- beryllium arsenide (Be3As2) (space group I-42d): r2SCAN+rVV10 shear modulus μ 65 GPa, Young's modulus of elasticity 155 GPa
- Ag2CuO4P (space group P21/c): r2SCAN+rVV10 (remark: the magnetic order is undecided) magnetization M 0.11 Bohr magnetons per atom
- NiFeO2(OH)2 (space group Cc): r2SCAN+U maximum local magnetic moment 3.92 μ_B, saturation magnetisation μ_0M_s 0.18 T, ferromagnetic stabilization energy relative to the lowest competing magnetic order -60 meV per magnetic atom
- C39Ti24W32 (space group R-3m): r2SCAN shear modulus μ 158.2 GPa, Young's modulus of elasticity 404 GPa
- CoMnN2Sr (space group P1): r2SCAN density ρ 5.49 g/cm^3, energy relative to competing phases 124 meV per atom, E_coh per atom 4.41 eV/atom, density of states at the Fermi level 0.27 per eV per atom
- vanadium sesquioxide (V2O3) (space group Ibca): r2SCAN+U bulk modulus B 213 GPa [lab value: V2O3 (α-Al2O3 type (trigonal), R-3c): bulk modulus = 167.82 GPa (single crystal, 298 K, isothermal, Hill average, ultrasonic pulse)]
- Mg5N2Te2 (space group Imma): r2SCAN+rVV10 magnetization M 0.00 Bohr magnetons per atom
- Ba2InLiO4 (space group I-4): r2SCANh magnetization M 0.00 Bohr magnetons per atom
- YAgTa2Te6 (space group P3): r2SCAN+rVV10 formation energy from the elements -0.63 eV/atom
- Ca3NiSi6 (space group P-3m1): PBEsol theoretical electronic band gap 0.00 eV
- PtSi3 (space group Im-3): r2SCAN density ρ 6.38 g/cm^3, energy relative to competing phases 205 meV per atom, E_coh per atom 5.06 eV/atom, density of states at the Fermi level 0.54 per eV per atom
- Be2Co3Cu4Pd (space group P4/mmm): r2SCAN bulk modulus B 175 GPa
- IrOs2Ru (space group Amm2): r2SCAN density ρ 20.10 g/cm^3, E_coh per atom 7.45 eV/atom, density of states at the Fermi level 0.597 per eV per atom
- beta-MoB (space group Cmcm), (130) surface: r2SCAN E_vac − E_F 4.71 eV
- MgMoF8 (space group P21): r2SCAN+rVV10 density ρ 3.38 g/cm^3, energy relative to competing phases 38 meV per atom, E_coh per atom 4.51 eV/atom
- MnPdGe2 (space group P21/m): r2SCAN maximum local magnetic moment 3.46 μ_B, saturation magnetisation μ_0M_s 0.55 T, magnitude of the spin polarization at the Fermi level 6 %, ferromagnetic stabilization energy relative to the lowest competing magnetic order 11 meV per magnetic atom